{"formula": "RaCrS2", "sg": "P4/nmm", "case": "(001) surface, 9.1 Å film", "xc": "DFT-HSE06", "remark": "doubtful", "CBM depth below vacuum [eV]": 2.49}
{"formula": "(0 1 0) orthorhombic barium vanadium sulfide surface", "case": "film 5.7 angstroms in thickness", "xc": "DFT-HSE06", "remark": "doubtful", "CBM depth below vacuum [eV]": 3.72}
{"formula": "(0 1 0) Ga1 In1 P1 Sb1 surface", "sg": "Cm", "case": "film 10.6 angstroms in thickness", "xc": "DFT-PBEsol", "CBM depth below vacuum [eV]": 4.16}
{"formula": "platinum diselenide", "case": "atomically thin sheet", "xc": "DFT (LDA)", "CBM depth below vacuum [eV]": 4.61}
{"formula": "indium aluminum selenide InAlSe2", "sg": "P-1", "case": "(1 0 0) surface, film 14.8 angstroms in thickness", "xc": "DFT-HSE06", "CBM depth below vacuum [eV]": 3.67}
{"formula": "lead manganese bromide PbMn2Br6", "case": "Te substitutional on Br (next to 3 Mn) in a sheet, sublattice concentration 1/18", "xc": "HSE03", "CBM depth below vacuum [eV]": 5.75}
{"formula": "lithium vanadium selenide LiVSe2", "sg": "R3m", "case": "(11-20) surface, film 6.7 angstroms in thickness", "xc": "DFT-PBEsol", "CBM depth below vacuum [eV]": 4.81}
{"formula": "cadmium zinc sulfide CdZn2S3", "sg": "Imm2", "case": "(1 0 0) surface, film 7.7 angstroms in thickness", "xc": "rev-vdW-DF2", "CBM depth below vacuum [eV]": 4.14}
{"formula": "(11-20) Ba1 La1 N1 O1 surface", "sg": "R3m", "case": "film 5.7 angstroms in thickness", "xc": "vdW-DF", "CBM depth below vacuum [eV]": 0.74}
{"formula": "vanadium niobium oxide VNbO4", "sg": "I41/a", "case": "(0 0 1) surface, film 12.6 angstroms in thickness", "xc": "DFT-r2SCAN", "CBM depth below vacuum [eV]": 4.68}
{"formula": "(1 0 0) Cl1 I1 Pb1 surface", "sg": "P4/nmm", "case": "film 11.8 angstroms in thickness", "xc": "HISS+SOC", "CBM depth below vacuum [eV]": 4.40}
{"formula": "MnNiF6", "sg": "R-3", "case": "(11-20) surface, 4.9 Å film", "xc": "DFT-PBEsol", "CBM depth below vacuum [eV]": 7.84}
{"formula": "TlMnVCl6", "sg": "P312", "case": "(11-20) surface, 6.3 Å film", "xc": "DFT-PBEsol", "CBM depth below vacuum [eV]": 5.05}
{"formula": "tantalum aluminum oxide Ta2AlO6", "sg": "P42/mnm", "case": "(0 0 1) surface, film 17.9 angstroms in thickness", "xc": "r2SCAN+SOC", "CBM depth below vacuum [eV]": 4.02}
{"formula": "calcium hydride iodide", "case": "Sr substitutional on Ca in a sheet, doped with 25% strontium", "xc": "DFT-r2SCAN", "CBM depth below vacuum [eV]": 2.53}
{"formula": "copper bismuth oxide CuBi3O6", "sg": "P2/m", "case": "(1 1 0) surface, film 12.6 angstroms in thickness", "xc": "r2SCAN+D4", "CBM depth below vacuum [eV]": 4.80}